DFT results

Formula	Symmetry	Case	Functional	Remark	Result
tetragonal Ba5Sr4Mg	P4/mmm, no. 123	-	r2SCAN+SOC	-	electronic density of states near the Fermi level (within about 0.2 eV) 1.283 states/eV per atom
TiOBr	Pmmn	Cl substituting for Br, 1 in 8	HSE06+D3(BJ)	doubtful: the average over energy may be far from the value at the Fermi level itself, and can even change the other way	electronic density of states near the Fermi level (within about 0.4 eV) 0.172 states/eV per atom
rhombohedral Te2Se	R3m, no. 160	2D sheet, 2 monolayers	rVV10	doubtful	IP 5.89 eV
monoclinic PbGeI4	C2/m, no. 12	Al-on-Pb substitution, Al doping level: 16.7%	LDA	-	net magnetic moment of the simulation cell (spin only) 1 μ_B; largest local magnetic moment (spin contribution) 0.506 μ_B